Simulation summary

r²SCAN with HSE06 band edges predicts that Br(P) in zinc-blende gallium phosphide has a zero phonon line (hole capture at charge +1) of 1.55 eV, a relaxation energy (hole capture at charge +1) of 0.10 eV and an emission width at 300 K (hole capture at charge +1) of 0.17 eV.

r²SCAN+rVV10 with HSE06 band edges predicts that Ta(i) in paraguanajuatite (bismuth selenide) (remark: a lower state may be missing; an unsure finite-size correction; a charge may not be stable; this method missed its lab check on levels) has a zero phonon line (hole capture at charge +4) of 0.44 eV and a relaxation energy (hole capture at charge +4) of 0.20 eV.

DD-RSH-CAM gives Ir(Sc) in C-type scandium oxide (at the 8a Wyckoff position with 6 O nearest neighbours, average distance 2.12 Å) a zero phonon line (electron capture at charge +1) of 4.18 eV, a relaxation energy (electron capture at charge +1) of 1.04 eV, a mean phonon energy (electron capture at charge +1) of 81 meV, a lower bound on the Huang Rhys factor (electron capture at charge +1) of 12.8, a classical barrier to nonradiative capture (electron capture at charge +1) of 2.37 eV and an emission peak if radiative (electron capture at charge +1) of 3.14 eV.

r²SCAN with HSE06 band edges gives interstitial Al in MgZnO2 (space group Pmc21) (an ordered alloy) (remark: a lower state may be missing; an unsure finite-size correction) a zero phonon line (hole capture at charge +1) of 2.75 eV, a relaxation energy (hole capture at charge +1) of 1.02 eV, a mean phonon energy (hole capture at charge +1) of 50 meV, a classical barrier to nonradiative capture (hole capture at charge +1) of 0.73 eV and an emission width at 300 K (hole capture at charge +1) of 0.62 eV.

r²SCAN with HSE06 band edges gives interstitial F in Zn2SnO4 (space group P4122) (remark: a lower state may be missing) a zero phonon line (electron capture at charge 0) of 1.87 eV, a relaxation energy (electron capture at charge 0) of 0.43 eV, a mean phonon energy (electron capture at charge 0) of 57 meV, a lower bound on the Huang Rhys factor (electron capture at charge 0) of 7.7, a classical barrier to nonradiative capture (electron capture at charge 0) of 1.18 eV and an emission width at 300 K (electron capture at charge 0) of 0.41 eV.

r²SCAN with HSE06 band edges predicts that Cr(Zr) in zirconium silicate (space group I41/amd, tetragonal) (remark: this method missed its lab check on levels) has a zero phonon line (electron capture at charge 0) of 4.57 eV, a relaxation energy (electron capture at charge 0) of 1.31 eV, a mean phonon energy (electron capture at charge 0) of 67 meV, a lower bound on the Huang Rhys factor (electron capture at charge 0) of 19.4, a classical barrier to nonradiative capture (electron capture at charge 0) of 2.03 eV and an emission width at 300 K (electron capture at charge 0) of 0.75 eV.

r²SCAN+rVV10 with HSE06 band edges predicts that interstitial Fe in MgZnSe2 (space group P-4m2) (an ordered alloy) (remark: a lower state may be missing) has a zero phonon line (electron capture at charge +2) of 1.79 eV, a relaxation energy (electron capture at charge +2) of 0.43 eV and an emission width at 300 K (electron capture at charge +2) of 0.36 eV.

DD-RSH-CAM predicts that Gd(Si) in hafnon (hafnium silicate) (remark: a charge may not be stable; this method missed its lab check on levels) has a zero phonon line (electron capture at charge 0) of 5.90 eV, a relaxation energy (electron capture at charge 0) of 1.81 eV, a mean phonon energy (electron capture at charge 0) of 92 meV, a lower bound on the Huang Rhys factor (electron capture at charge 0) of 19.7, a classical barrier to nonradiative capture (electron capture at charge 0) of 2.32 eV and an emission peak if radiative (electron capture at charge 0) of 4.09 eV.

DD-RSH-CAM predicts that Ti(Cd) in zinc-blende cadmium telluride (space group F-43m, cubic) (remark: this method missed its lab check on levels) has a zero phonon line (electron capture at charge +1) of 1.29 eV, a relaxation energy (electron capture at charge +1) of 0.25 eV, a mean phonon energy (electron capture at charge +1) of 18 meV, a lower bound on the Huang Rhys factor (electron capture at charge +1) of 14.5, a classical barrier to nonradiative capture (electron capture at charge +1) of 1.05 eV and an emission peak if radiative (electron capture at charge +1) of 1.03 eV.

r²SCAN with HSE06 band edges + a polaron self-interaction correction predicts that Pd(i) in tetragonal barium titanate (space group P4mm, tetragonal) (remark: the perfect host is probably unstable at 0 K; a lower state may be missing) has a zero phonon line (hole capture at charge +1) of 2.75 eV, a relaxation energy (hole capture at charge +1) of 1.06 eV, a mean phonon energy (hole capture at charge +1) of 63 meV, a lower bound on the Huang Rhys factor (hole capture at charge +1) of 17.0, a classical barrier to nonradiative capture (hole capture at charge +1) of 0.67 eV and an emission width at 300 K (hole capture at charge +1) of 0.66 eV.

r²SCAN with HSE06 band edges + a polaron self-interaction correction predicts that Ba(Mg) in rutile magnesium fluoride (space group P42/mnm, tetragonal) has a zero phonon line (electron capture at charge +1) of 7.55 eV, a relaxation energy (electron capture at charge +1) of 2.60 eV, a mean phonon energy (electron capture at charge +1) of 63 meV, a lower bound on the Huang Rhys factor (electron capture at charge +1) of 41.1, a classical barrier to nonradiative capture (electron capture at charge +1) of 2.36 eV and an emission width at 300 K (electron capture at charge +1) of 1.04 eV.

r²SCAN with HSE06 band edges predicts that Au(Al) in ordered Sc0.125Al0.875N (space group Cm, monoclinic) (ordered alloy, Wyckoff position 2a, coordinated by 4 N at an average distance of 1.91 Å) has a zero phonon line (electron capture at charge -1) of 2.68 eV, a relaxation energy (electron capture at charge -1) of 0.52 eV, a mean phonon energy (electron capture at charge -1) of 78 meV, a lower bound on the Huang Rhys factor (electron capture at charge -1) of 6.6, a classical barrier to nonradiative capture (electron capture at charge -1) of 2.27 eV and an emission width at 300 K (electron capture at charge -1) of 0.50 eV.

r²SCAN with HSE06 band edges predicts that Bi(Mg) in magnesium aluminate spinel (space group Fd-3m, cubic) has a zero phonon line (electron capture at charge +2) of 5.53 eV, a relaxation energy (electron capture at charge +2) of 0.88 eV, a mean phonon energy (electron capture at charge +2) of 91 meV, a lower bound on the Huang Rhys factor (electron capture at charge +2) of 9.7, a classical barrier to nonradiative capture (electron capture at charge +2) of 6.11 eV and an emission width at 300 K (electron capture at charge +2) of 0.69 eV.